First-principles data

According to r2SCAN+rVV10, a 5-atom Ni cluster on TiN(111), with a full layer of O in the places of the next N (lowest form found, unreacted with the surface) (remark: this method missed its lab check; rests on an intact structure that is metastable against reacting with the surface; an idealized termination) has an energy to split into adsorbed clusters of 3 and 2 atoms of 1.70 eV.
According to PBEsol, a 5-atom Ru cluster on monolayer 1T-HfS2 (lowest form found, unreacted with the surface) (remark: the same calculation in r2SCAN+rVV10 missed its lab check; a much lower form may have been missed; a larger cell may hold a lower, longer shape; rests on an intact structure that is metastable against reacting with the surface) has an energy to split into adsorbed clusters of 3 and 2 atoms of 0.73 eV.